compound; symmetry; system; method; result
Ca2PF; Pmmn; -; GW (G0W0 from r2SCAN); theoretical band gap 2.56 eV
monoclinic HgZn2Se3; #9; -; DFT (r2SCAN); volume 24.8 Å³/atom
Nb3Si2; P4/mbm; -; r2SCAN+rVV10; volume 15.8 Å³/atom
rhombohedral AlSiTe; #166; -; r2SCAN+D4; net moment 0.00 μB/atom
orthorhombic TiV3; #65; -; DFT (r2SCAN); "largest atomic moment 1.08 μB; magnetisation 0.00 T; size of the spin polarisation at Fermi level 0.00 %; lead of parallel spins over the best other order -34 meV per magnetic atom"
Mg2Ni3Zn; P63/mmc; (11-23) surface, no spin; DFT (r2SCAN); surface energy 1.65 J/m2
CuAl2-type Ta2Ni; #140; -; DFT (r2SCAN); energy of formation -0.25 eV/atom
cubic ordered In0.75Al0.25Sb; #215; -; DFT (r2SCAN); electronic permittivity 13.33
orthorhombic PbB4O7; #31; -; hybrid DFT (HSE06); theoretical band gap 5.62 eV
tetragonal Pt5Au4; #139; -; DFT (r2SCAN); "shear modulus 44 GPa; Young's modulus 124 GPa"
Ca2Ge3O8; C2/m; temperature: 300; hybrid DFT (HSE06); lattice thermal conductivity along c at 300 K by the Boltzmann equation in HSE06 9.78 W/(m K)
hexagonal BaCeN2; #194; -; PBEsol, with HSE06's band energies; "acoustic phonons' share of the electrons' resistance, to the nearest 5% 0.00 %; momentum relaxation time of electrons 29 fs; electron mobility from full matrix elements, along the best axis 100 cm²/(V s); size of the Seebeck coefficient with 10¹⁸ electrons per cm³, by that model 460 μV/K; electrons' density-of-states mass on HSE06's bands 1.18 mₑ; acoustic phonons' share of the holes' resistance, to the nearest 5% 0.00 %"
triclinic Zr3V4Fe2; #2; -; r2SCAN, with independent particles; "film's extinction coefficient k at 365 nm 3.28; film's refractive index n at 365 nm 2.70"
cubic Mg3MnS4; #215; -; HSE06, on the structure from r2SCAN; electronic permittivity 3.98
rhombohedral NaHgF3; #161; -; rev-vdW-DF2; "density 6.16 g/cm³; energy above competing phases 3 meV/atom"
tetragonal Li8CaCd4; #139; -; phonons alone in r2SCAN, at 300 K; "mean free path of electrons at 300 K in r2SCAN, with any correction for spin-orbit coupling 7.3 nm; phonon-limited resistivity at 300 K 16.89 μΩ cm"